LuAg8Zn16Ga7S32 [I-42m] / r2SCANh / calculated band-gap energy (incl. SOC) 2.71 eV / mass per unit volume 4.49 g cm⁻³ / energy above the convex hull of competing phases 28 meV atom⁻¹
Pb7Ti16SnO48 [C2/m] / B3LYP / calculated band-gap energy (incl. SOC) 2.56 eV / mass per unit volume 5.86 g cm⁻³ / energy above the convex hull of competing phases 56 meV atom⁻¹
Ag8PbCd3Zn12Ga8S32 [P1] / HSEsol / calculated band-gap energy (incl. SOC) 2.13 eV / mass per unit volume 4.67 g cm⁻³ / energy above the convex hull of competing phases 21 meV atom⁻¹
Cu4ScRh3(SO4)8 [C2/m] / HSE / calculated band-gap energy (incl. SOC) 1.98 eV / mass per unit volume 3.48 g cm⁻³ / energy above the convex hull of competing phases 48 meV atom⁻¹